formula	functional	shortest bond from adsorbate C to surface Ir [Å]	shortest bond from adsorbate N to surface Ir [Å]	C-H bond length within the adsorbate [Å]	C-N bond length within the adsorbate [Å]	N-H bond length within the adsorbate [Å]
CH2NH_ads on iridium (111)	rev-vdW-DF2	2.10	2.09	1.10	1.46	1.03